DFT results

- Cu2In2SiS6 in Cc: DFT-r2SCAN highest polar longitudinal frequency 587 cm-1
- ordered Mg0.5Hg0.5Se in Cm: r2SCAN+rVV10 and r2SCAN largest longitudinal e 0.36 C/m², largest longitudinal d 8.3 pC/N, largest shear d 14.5 pC/N, size of hydrostatic d 0.6 pC/N, largest longitudinal g 79.1 mV m/N, largest thickness coupling k2 1.6 %
- Ca3P4 in Fdd2: DFT-r2SCAN (remark: signs depend on the cell's orientation) Pockels coefficient (r51) -1.91 pm/V, Pockels coefficient (r33) -1.85 pm/V, Pockels coefficient (r13) -1.29 pm/V, Pockels coefficient (r23) 1.26 pm/V, Pockels coefficient (r42) 0.36 pm/V
- Ba4Nb2WO12 in R3m: DFT-r2SCAN energy above hull 0.0 meV/atom, cohesive energy 6.42 eV/atom, density 6.78 g/cm³, formation energy with spin-orbit coupling -3.102 eV/atom